Calculated properties

Calculations on Y substituting for Mg in wolframite-type MgWO4 (P2/c) (1 in 4) with DFT-HSE06 yield a cell parameter a of 4.800 angstrom, a lattice parameter b of 5.722 angstrom, a lattice parameter c of 5.007 angstrom, an average bond length at the dopant site (6 nearest neighbors) of 2.239 angstrom and a relative change in volume per atom of 4.751 %.
Calculations on a neutral Ga vacancy (4-fold site) in Ba2Pt4Ga3Sb (C222) (30-atom cell) with DFT-HSE06 yield a DOS within ~0.4 eV of EF of 0.365 states/eV per atom.
Calculations on neutral palladium on the aluminum site in ordered ZrPdCuGa0.5Al0.5 (#115) (32-atom supercell) with DFT-r2SCAN yield a mean outward NN displacement Δr around the defect of 0.093 angstrom and a maximum change in position of a host atom of 0.253 angstrom.
With optB86b-vdW, we obtain for NiAs-type IrSn (P63/mmc) a DOS within ~0.4 eV of EF of 0.443 states/eV per atom.
Calculations on a (110) slab of Ni2AgCu5 (#25) (4.2-Å-thick slab) with DFT-PBEsol yield a WF of 5.03 eV.
With PET-OMat-S (machine-learned potential), we obtain for KNa2CrO4 (#121) a C44 of 25.53 GPa, a Voigt-Reuss-Hill Poisson ratio ν_VRH of 0.300, a polycrystalline longitudinal elastic wave velocity vl of 4.921 km s⁻¹, a vt (polycrystal) of 2.632 km s⁻¹ and a ΘD (elastic) of 349.8 K.
With TASK, we obtain for the (100) surface of Fr2SnI4 (I4/mmm) (9.2 Å film) a calculated E_gap of 1.92 eV.
Calculations on Bi3SbSe4Cl4 (#8) with r²SCAN+D3(BJ) yield a formation energy from the elements of -0.74 eV/atom.
With MS-B86bl, we obtain for a (0001) slab of Ca3Mg4Y2 (#164) (10.2-Å-thick slab) (remark: doubtful) a DOS within ~0.2 eV of EF of 1.001 states/eV per atom.
With DFT-HSE06, we obtain for FrLiHgS2 (#119) a calculated largest energy gap near the Fermi level of 2.066 eV and a calculated electronic gap between occupied and empty levels of 2.066 eV.
With DFT-r2SCAN, we obtain for a (001) film of YSc2Te4 (film thickness ~13 Å, plane indexed on the ordered lattice) a calculated E_gap of 0.00 eV.
Calculations on a (10-10) slab of Ga3As2Sb (#157) (18.5-Å-thick slab) with TASK yield an electron affinity of 3.55 eV.
Calculations on the (010) surface of Ti13Ni2 (P-1) (12.8 Å film) with DFT-r2SCAN yield a DOS within ~0.2 eV of EF of 1.143 states/eV per atom.
With DFT-r2SCAN, we obtain for In substituting for Sb in Ti3Sb (Pm-3n) (1 in 8) a DOS within ~0.4 eV of EF of 1.382 states/eV per atom.
With DFT-PBEsol, we obtain for a neutral sulfur vacancy (site 1 of 2) in Sc4AsS3 (#139) (32-atom supercell) a DOS within ~0.4 eV of EF of 0.484 states/eV per atom.
With DFT-r2SCAN, we obtain for the (001) surface of HfCrAl4 (Pmma) (13.1 Å film) a γ_surf of 1.06 J/m^2.
Calculations on the (001) surface of Sc5Sb4S (I4/mmm) (14.2 Å film) with DFT-r2SCAN yield a DOS within ~0.2 eV of EF of 0.243 states/eV per atom.
With SevenNet-l3i5 (machine-learned potential), we obtain for a neutral gallium vacancy in NbGaF6 (#148) (pure-element reservoirs, 32-atom supercell) (remark: doubtful) a defect formation energy of 1.44 eV.
With optB88-vdW, we obtain for neutral scandium on the platinum site in Sc4Pt2AgZn (#166) (32-atom supercell) a DOS within ~0.4 eV of EF of 0.853 states/eV per atom.
Calculations on neutral aluminum on the copper site (site 3 of 3) in Ti5Cu3Al2 (#156) (40-atom supercell) with DFT-PBEsol yield a DOS within ~0.4 eV of EF of 0.869 states/eV per atom.
Calculations on a neutral Bi interstitial in BiSb5Se6Te3 (P1) (30-atom cell) with r²SCAN+D3(BJ) yield a calculated electronic gap between occupied and empty levels of 0.000 eV.
Calculations on substitutional phosphorus on the selenium site in Cs2Pt3Se4 (#69) (on 1 of 16 sublattice sites) with DD-RSH-CAM (remark: doubtful) yield a calculated largest energy gap near the Fermi level of 1.395 eV.
Calculations on a (110) film of Sr2MgAu (~8 Å thick, indexed on the ordered crystal's axes, outermost Au replaced by Cu) with v2-sregTM yield a WF of 2.67 eV.
With DFT-HSE06, we obtain for Ta2Ti3WRu6 (#71) an average volume per atom of 14.8 Å3/atom.
With DFT-r2SCAN, we obtain for Gd3Ag3SiGe2 (#174) a total magnetic moment per atom of 2.35 μB/atom.
With HSEsol, we obtain for the (001) surface of CoNi2Se4 (C2/m) (15.9 Å film) a calculated E_gap of 0.00 eV.
With DFT-PBEsol, we obtain for substitutional arsenic on the sulfur site (5-fold site) in Y2OS2 (#14) (on 1 of 16 sublattice sites) a net spin magnetization integrated over the cell of 1 Bohr magnetons and a largest local spin magnetic moment μ_spin of 0.412 Bohr magnetons.
With DFT (LDA), we obtain for ZnPbAsSb (#24) a formation energy from the elements of 0.12 eV/atom.
Calculations on Ga2Mg3Bi3 (#69) with DFT-PBEsol yield a formation energy from the elements of -0.06 eV/atom.
With WC, we obtain for ordered Cd0.8Hg0.2Te (#8) (remark: doubtful: it includes the strain energy of another functional's geometry) a formation energy from the elements of -0.28 eV/atom.
With optB86b-vdW, we obtain for a neutral antimony vacancy in NaLi2Sb (#225) (32-atom supercell) (remark: doubtful: the moment doesn't fit the electron count, so bands are partly filled on this k-mesh) a net spin magnetization integrated over the cell of 0.777 Bohr magnetons and a largest local spin magnetic moment μ_spin of 0.012 Bohr magnetons.
Calculations on a (311) slab of CaF2 (calcium difluoride) (#225) (11.4-Å-thick slab) with r²SCAN+D4 yield an electron affinity of 1.08 eV.